Calculated properties

Calculations on the gas-phase ligand exchange MoHCl4 + AlH3 → MoH2Cl3 + AlH2Cl with ωB97X-D3(BJ) yield a length of the reacting Mo–Cl bond in the first reactant of 2.26 Å, a Mayer bond order in reactant 1 of the Mo–Cl bond involved in the reaction of 1.12, a net charge on the Mo atom in reactant 1 by Hirshfeld partitioning of 0.61 e, an internuclear distance of the reacting Al–H bond in the second reactant of 1.59 Å, a BO_Mayer(Al–H) of the reacting bond in reactant 2 of 0.95 and a Hirshfeld charge at the Al center of the second reactant of 0.49 e.
With ωB97X-D3(BJ), we obtain for the TS of the protolysis MoOCl4(g) + CH3CH2OH(g) → MoO(CH3CH2O)Cl3(g) + HCl(g) (on the S = 0 spin surface) a bond-breaking Mo···Cl distance of 2.79 Å, a Mayer bond order of the scissile molybdenum–chlorine bond of 0.49, a bond-breaking H···O distance of 1.25 Å, a Mayer bond order of the scissile hydrogen–oxygen bond of 0.36, a Mo-O distance (forming bond) of 2.00 Å and a Mayer bond order of the forming Mo-O bond of 0.67.